Formula  System  Theory  Carbon 2p character of the attached electron's orbital in the greatly elongated anion [%]  Fluorine 2p character of the attached electron's orbital in the greatly elongated anion [%]  Share of the extra electron's orbital in the much stretched anion that lies outside the free atoms' occupied shells [%]  Root-mean-square radius of the extra electron's orbital in the much stretched anion [Å]
gaseous C4F10  name: decafluorobutane  ωB97M-V//ωB97X-D3(BJ)  50  39  5  1.6